Computed values

Within r2SCAN+rVV10, Ruddlesden-Popper Ba2ZrS4(001) with an orthorhombic copper monotelluride (001) overlayer is found to have a shortest nearest-neighbour distance across the interface of 3.43 Å and an interface dipole (ID) of 0.13 eV.
Within r2SCAN+rVV10, rhombohedral indium fluoride (11-20) with a tetragonal titanium diantimonide (110) overlayer is found to have a shortest nearest-neighbour distance across the interface of 1.95 Å and an interface dipole (ID) of -1.10 eV.
wurtzite-derived Mg2PN3(100) with a cubic iron(110) overlayer was studied in r2SCAN+rVV10, where its shortest nearest-neighbour distance across the interface equals 2.03 Å and its interface dipole (ID) equals 2.59 eV.
Within r2SCAN+rVV10, perovskite praseodymium scandate (100) with a cubic Laves phase ZrW2(100) overlayer is found to have a shortest nearest-neighbour distance across the interface of 2.11 Å and an interface dipole (ID) of 0.78 eV.